First-principles data

PBEsol predicts that RhCo₂NiAg₂ [#1] has a calculated energy band gap of 0.00 eV. LDA gives a (112̄0) slab of SnGe₃S₂Se₂ [#160] (7.8 Å thick layer) a calculated energy band gap of 0.75 eV. HISS predicts that Ta₅Sb [#10] has a calculated energy band gap of 0.00 eV. PBEsol gives CaIrGaAl [#12] a calculated energy band gap of 0.00 eV. PBEsol gives VF₃ [#62] a calculated energy band gap of 0.00 eV. r2SCAN gives Sc₅PBiAs₃ [#44] a calculated energy band gap of 0.00 eV. HSE06 gives K₂MnCl₄Br₂ [#139] a calculated energy band gap of 1.25 eV. TM gives the (110) surface of Hf4ZrC2N3 [C2/m] (9.1 Å film) a calculated energy band gap of 0.00 eV. HSE06 gives a (112̄0) slab of Na₅HCl₄ [#166] (3.9 Å thick layer) a calculated energy band gap of 4.33 eV. PBEsol predicts that a (001) slab of WRu₁₂ [#204] (3.6 Å thick layer) has a calculated energy band gap of 0.00 eV. WC predicts that NbNiSi₂ [#129] has a calculated energy band gap of 0.00 eV. In experiments on bulk UFe2Si2 (ThCr2Si2 type, I4/mmm), the band gap is 0 eV (a metal, no gap). PBEsol gives a (100) slab of UFe₂Si₂ [#139] (3.9 Å thick layer) a calculated energy band gap of 0.00 eV. HISS+SOC predicts that a (112̄0) slab of RbZnP [#187] (6.1 Å thick layer) has a calculated energy band gap of 1.97 eV. r2SCAN+rVV10 predicts that a (110) slab of Zr₅Fe₄Co [#123] (6.6 Å thick layer) has a calculated energy band gap of 0.00 eV. HISS+SOC predicts that a (010) slab of MgCd₂Zn₂S₅ [#8] (5.9 Å thick layer) has a calculated energy band gap of 3.75 eV. HSE06 predicts that VSn [#139] has a calculated energy band gap of 0.00 eV. LAK predicts that In4PAsSb2 [Amm2] has a calculated energy band gap of 0.00 eV. BEEF-vdW gives a free-standing 2D crystal of Mo₂VSe₅Te [#8] (1-layer-thick film) (remark: doubtful: the gap is so narrow that the bands may be crossed or inverted) a calculated energy band gap of 0.13 eV. HSE06 predicts that Hf₂IrSi₂ [#71] has a calculated energy band gap of 0.00 eV. PBEsol predicts that SrCaTi2O6 [I-42m] has a calculated energy band gap of 2.23 eV. HSE06 predicts that a (001) slab of MgZr₂N₃ [#62] (4.8 Å thick layer) has a calculated energy band gap of 0.00 eV. HSE06 predicts that a (112̄0) slab of CsRbCd₂P₂ [#164] (4.4 Å thick layer) has a calculated energy band gap of 1.51 eV. HSE06 gives a (110) slab of Cu₂HgSiS₂Se₂ [#42] (5.6 Å thick layer) a calculated energy band gap of 1.92 eV. r2SCAN-L gives AgCu2Al [Pmmn] a calculated energy band gap of 0.00 eV.